rhombohedral ZnAlPS (No. 160) | r²SCAN + spin-orbit coupling | band gap Eg including spin-orbit coupling (r2SCAN): 2.54 eV
orthorhombic Ca₃GeSe₄ (No. 25) | r²SCAN + spin-orbit coupling | band gap Eg including spin-orbit coupling (r2SCAN): 1.20 eV
orthorhombic BaZrSe₃ (No. 62) | r²SCAN + spin-orbit coupling | band gap Eg including spin-orbit coupling (r2SCAN): 0.86 eV
Ba2SnTe2S2 (P21/m) | r²SCAN + spin-orbit coupling | band gap Eg including spin-orbit coupling (r2SCAN): 0.92 eV
CaAg2SiSe4 (I222) | r²SCAN + spin-orbit coupling | band gap Eg including spin-orbit coupling (r2SCAN): 0.38 eV
cubic Cs₂LiAlBr₆ (No. 225) | r²SCAN + spin-orbit coupling | band gap Eg including spin-orbit coupling (r2SCAN): 3.01 eV
rhombohedral Ca₃SeF₃ (No. 148) | r²SCAN + spin-orbit coupling | band gap Eg including spin-orbit coupling (r2SCAN): 1.15 eV
tetragonal InClF₂ (No. 136) | r²SCAN + spin-orbit coupling | band gap Eg including spin-orbit coupling (r2SCAN): 3.38 eV